orthorhombic Al2 Ca3 Si2 (space group Immm, no. 71), (010) slab, thickness t = 6.7 Å
functional: r²SCAN+rVV10
density of states within about 0.2 eV of the Fermi level: 0.521 states/eV per atom

orthorhombic N4 Ti3 Zr1 (space group Cmmm, no. 65), O incorporated on the N sublattice (next to 5 Ti and 1 Zr), x_O = 25%
functional: WC
density of states within about 0.4 eV of the Fermi level: 0.390 states/eV per atom

Ag2Cu5 (space group R-3m)
functional: r²SCAN+D3(BJ)-ATM
computed band gap: 0.0 eV

tetragonal Al1 Pd9 Zr2 (space group P4/mmm, no. 123), neutral Al antisite on the Zr site, 24-atom supercell, referenced to the pure elements
functional: SevenNet-0 (machine-learned potential)
formation energy: 0.8 eV

orthorhombic Cu1 Nb2 Si2 (space group Immm, no. 71), (100) slab, thickness t = 7.3 Å
functional: DFT-PBEsol
work function: 4.3 eV

tetragonal Bi4 Sc5 Se1 (space group I4/mmm, no. 139), (100) slab, thickness t = 8.3 Å
functional: hybrid DFT (HSE06)
work function: 3.7 eV

monoclinic Al2 In3 P1 Sb4 (space group Cm, no. 8), (010) slab, thickness t = 8.8 Å
functional: MACE-MPA-0 (machine-learned potential)
surface energy: 0.4 J/m2

orthorhombic Hf1 S3 Sn1 (space group Pnma, no. 62)
functional: hybrid DFT (HSE06)
computed band gap: 1.8 eV

triclinic Cd7 Mg1 S4 Se4 (space group P1, no. 1), neutral Mg interstitial, calculated in a cell of 32 atoms
functional: B3PW91
computed widest gap near the Fermi level: 1.080 eV
computed gap between filled and empty levels: 0.959 eV

La2STe2 (space group Cmc21), Bi substituting for Te (10-fold site), 1 in 12
functional: hybrid DFT (HSE06)
substitution energy: 2.4 eV

SrMg4Ag2 (space group P42/mnm), (001) surface, 6.8 Å film
functional: DFT (r2SCAN)
surface energy: 0.8 J/m2

orthorhombic Al1 Ga4 In1 Rb4 (space group Imm2, no. 44)
functional: hybrid DFT (HSE06)
density: 3.983 g/cm³
mean distance to the nearest neighbour: 2.997 Å
lattice constant a: 6.302 Å
lattice constant b: 15.57 Å
lattice constant c: 6.479 Å
mean distance from Al to its 4 nearest neighbours: 2.644 Å

BaSc2Pt2 (space group I4/mmm)
functional: hybrid DFT (HSE06)
density of states within about 0.4 eV of the Fermi level: 0.660 states/eV per atom

monoclinic Nb2 Ta8 Zr1 (space group C2/m, no. 12)
functional: PET-MAD-S 1.6 (machine-learned potential)
formation energy: 0.0 eV/atom

monoclinic Ba3 Ge2 Zn4 (space group C2/m, no. 12), (110) slab, thickness t = 8.2 Å
functional: HISS
remark: doubtful: it includes the strain energy of another functional's geometry
surface energy: 0.8 J/m2

Ni2In3Sb (space group Fmm2)
functional: optPBE-vdW
computed band gap: 0.0 eV